Compound, Symmetry, System, Theory, Remark, Result
Nb2CoIrPb2, P-4m2, -, HISS, -, transverse speed of sound in a polycrystal 2.397 km/s; elastic Debye temperature 299.9 K
Pd2Ni2Zn3(10-11) surface, "R-3m, no. 166", 7.0 Å film, HSE06 hybrid DFT, -, density of states within about 0.2 eV of the Fermi level 0.342 states/eV per atom
NaLuO2, R-3m, "(10-10) surface, 4.8 Å film", DFT (PBEsol), -, computed band gap 0.0 eV
hafnium disilicide, "C2/c, no. 15", "Ga substitutional on Si (Ga(Si)) (next to 4 Hf and 4 Si), 1 in 20", HISS, -, density of states within about 0.4 eV of the Fermi level 0.161 states/eV per atom
Ru4GeSi3, "P4/mmm, no. 123", "As substitutional on Ge (As(Ge)), 1 in 4", PET-OMAD-S (machine-learned potential), -, substitution energy 0.8 eV
Zr2TiVC4(11-20) surface, "R3m, no. 160", 4.7 Å film, PET-MAD-S 1.6 (machine-learned potential), -, surface energy 3.5 J/m²
LiBa2RuO6, "Fm-3m, no. 225", "Sr substitutional on Ba (Sr(Ba)), 1 in 8", DFT-LDA, doubtful: it includes the strain energy of another functional's geometry, substitution energy 0.2 eV
NaBaIrH6, "F-43m, no. 216", "Mn substitutional on Ir (Mn(Ir)), 1 in 4", r2SCAN meta-GGA, -, net spin moment of the cell 2 μB; largest spin moment on one atom 2.168 μB
Y3NiGa3Si2, "P31m, no. 157", -, DFT-LDA, -, density of states within about 0.4 eV of the Fermi level 0.436 states/eV per atom
InGaZnO4, R3m, "Si substituting for O (next to 3 Ga), 1 in 28", HSE06 hybrid DFT, -, substitution energy 6.7 eV
SnZrNb2S8, "P3m1, no. 156", "neutral S vacancy (V(S)) (site 3 of 8), 48-atom cell, from the pure elements", r2SCAN+D3(BJ), -, formation energy 4.0 eV
IrNi4, -, "(100) film, about 8 Å thick ({310} on the underlying cubic axes)", BEEF-vdW, -, computed band gap 0.0 eV